Calculated properties

Task: estimate the DD-r2SCAN result for an Al-on-Ti substitution (Al_Ti) in tetragonal strontium titanate (μ_tot(q = +1) = 2 μB, μ_tot(q = 0) = 1 μB) (remark: one charge is never the lowest (negative U); depends on the cell's size; may include a distortion of the host itself).
Answer: total mass-weighted distortion ΔQ (+1/0) 2.27 amu^½ Å and largest atom displacement on changing charge state, +1/0 0.16 Å

Task: estimate the r²SCAN result for a monolayer of GeS isostructural with SnS (at +4% strain along the zigzag axis with the other axis held, in a form that is relaxed from a start with the two planes slid opposite ways, and the metals close together between the chalcogens, on the polar form's lattice) (remark: not checked against measurements).
Answer: relative energy (polar phase set to zero) 15.76 meV per 4-atom cell

Q: What does r2SCAN+rVV10 give for InMe3 adsorbed on bare 4H-SiC(11-20) (molecularly adsorbed at 0.93 per nm²) (remark: this method missed its lab check; partly dissociated, with a bond stretched by over 18%; at best metastable, as a reacted form is lower in r2SCAN+rVV10)?
A: The energy of adsorption, negative when adsorption is favorable is -3.07 eV.

Q: What does HSE06 give for a Cl-on-O substitution paired with a Ge-on-Al substitution (Cl_O–Ge_Al) in corundum (alumina) (energetically preferred configuration in each charge state) (remark: not checked against measurements)?
A: The relaxation volume in charge state -2 with the Fermi level at the valence band maximum is 30.7 Å³, the V_rel (q = -2, E_F = CBM) is 14.3 Å³, the dE_f/dε_∥ ((001) biaxial strain, tension positive, charge state -2, E_F = E_VBM) is -998 meV/%, the minimum ∂E_form/∂ε over orientations, uniaxial tension along [100] with lateral relaxation, charge state -2, Fermi level at E_v is -385 meV/% and the maximum strain derivative of the defect formation energy over orientations, uniaxial tension along [100], charge state -2, Fermi level at the VBM is -301 meV/%.

Q: What does r2SCAN-D4/SMD//B3LYP-D4 give for the neutral aqueous hydrolysis of Si(OH)3-F at the Si–F bond (extra explicit H2O: 2, medium: pure water, mechanism: associative) (remark: this method missed its lab check)?
A: The free energy of the pre-reaction complex with respect to the isolated reactants at 25 °C is 2.2 kJ mol⁻¹, the Gibbs free energy of the first transition state (Si-O bond formation) relative to the separated reactants at 25 °C is 33.0 kJ mol⁻¹, the free energy of intermediate 1 (adduct) at 25 °C with respect to the separated reactants is 30.2 kJ mol⁻¹, the ΔG of the second intermediate vs. separated reactants (adduct, 25 °C) is 51.0 kJ mol⁻¹, the free energy of TS3 with respect to the isolated reactants at 25 °C for Si–F bond cleavage with 2 hydrogen transfers is 66.4 kJ mol⁻¹ and the relative Gibbs energy of the post-reaction complex (25 °C, separated reactants as zero) is 27.5 kJ mol⁻¹.

Q: What does r2SCAN on HSE06 geometries give for a Rh-on-Ga substitution (Rh_Ga) in GaN (gallium nitride) (charge +1, spin 1/2, about C1 symmetry, nucleus: Rh with 4 N at 1.95 to 2.00 Å, part of the defect and with the most spin)?
A: The Voronoi spin population of the atom is 0.552 electrons.

Q: What does r2SCAN+rVV10 give for HfCp(NMe2)3 adsorbed on fluorinated rutile SnO2(110), with 4.7 terminal F and 4.7 bridging F per nm² (coverage 0.78 per nm², reacted: its Hf on 2 F, rearranged, and in the adsorbate 5 Hf-C bonds opened and 1 C-N bond formed) (remark: not checked against measurements; electrons probably enter the slab's conduction band, so it's sensitive to the cell and method; depends on the slab's thickness; other products may be lower)?
A: The E_ads for reactive adsorption from the gas phase (negative if exothermic) is -3.05 eV.

Q: What does LAK on r2SCAN geometries give for an In atom (bonded to 6 O at 2.12 to 2.29 Å) in amorphous In-Ga oxide (In:Ga = 3:1) (defect-free, quenched sample 6) (remark: such values missed their lab check, which had only other elements; a learned potential made the glass)?
A: The ¹¹⁵In quadrupole coupling C_Q (eQV_zz/h) is -164 MHz.

Q: What does GGA-PBEsol give for diffusion of the pair of substitutional S and a vacancy on Al sites along the Σ5 (310)[001] symmetric tilt grain boundary in θ-CuAl2 (remark: not checked against measurements)?
A: The activation energy for migration along [001] is 1.53 eV.

Task: estimate the r2SCAN+rVV10 result for Hf0.5Zr0.5O2:(Al,Ta) in the polar Pca2₁ phase, on 6.25% and 6.25% of cation sites respectively (ε = 0% (biaxial), (001) film, Hf14Zr14Al2Ta2O64 SQS supercell, uniform P reversal, oxygen moving across the cation planes via a Pbcm structure).
Answer: cell volume per cation at the saddle point 32.33 Å³ and calculated band gap E_g (at the transition state) 4.1 eV

Task: estimate the r²SCAN result for S in an interstitial position (S_i) in Ni2Si (dinickel silicide) [Pnma, orthorhombic] (another low-lying configuration, sulfur surrounded by 5 nickel and 2 silicon atoms, 1.54 Å from the nearest silicon position in the pristine host) (remark: rough, from a coarse k-mesh).
Answer: relaxation volume 20.6 Å³

Task: estimate the harmonic transition-state theory on r2SCAN+rVV10//rev-vdW-DF2 result for the reaction TiF2* → TiF* + F* on Al-terminated γ-TiAl(110) precovered with 17.5 Al per nm² (supercell area of 1.37 nm²) (remark: the same calculation in rev-vdW-DF2 missed its lab check on clean surfaces' barriers; the slab's lower magnetic state isn't used).
Answer: log10 of the forward rate constant in s⁻¹ at 200 °C 6.2, log10 of the forward rate constant in s⁻¹ at 300 °C 7.4, log10 of the forward rate constant in s⁻¹ at 400 °C 8.2 and log10(k_rev/s⁻¹) at 300 °C, per site at unit coverages 8.1

Task: estimate the RPBE on r2SCAN geometries result for vacancy-assisted Cd migration in AlTi2N [P63/mmc, hexagonal] (substitutional on the Al site, paired with V_Al) (remark: the same calculation in r2SCAN missed its lab check; diffusion in real samples may be far faster).
Answer: equilibrium-vacancy diffusion activation energy with μ_Al set to bulk Al 3.58 eV

Task: estimate the PW6B95-D3(BJ)//ωB97X-D3(BJ) (ωB97X-V for some structures) result for the reactant complex of the gas-phase ligand exchange Mo(N(CH3)2)4 + SiH2I2 → Mo(N(CH3)2)3I + SiH2IN(CH3)2 (singlet) (remark: not checked against measurements).
Answer: 298 K enthalpy referenced to the isolated reactants -45.5 kJ mol⁻¹

Q: What does r2SCAN on HSE06 geometries give for a N-on-O substitution paired with a Si-on-Hf substitution (N_O–Si_Hf) in polar orthorhombic hafnium oxide [Pca21, orthorhombic] (charge 0, spin 1/2, on the O site with 3 Hf at a mean 2.10 Å, about C1 symmetry, nucleus: Hf with 6 O at 2.11 to 2.29 Å and 1 N at 2.29 Å, 2.29 Å from the atom with the most spin) (remark: this charge is never the stable one; the electron may be partly the host's own)?
A: The Voronoi spin population of the atom is -0.009 electrons.

Q: What does rev-vdW-DF2 give for CH3OH adsorbed on Ru(0001) precovered with p-cymene at 0.6 molecules per nm² (1.59 nm² cell, cymene: p-cymene)?
A: The net atoms-in-molecules (AIM) charge of the adsorbate is 0.00 e, the work function change upon adsorption, ΔΦ is -0.31 eV and the maximum harmonic vibrational wavenumber of the adsorbate is 3458 1/cm.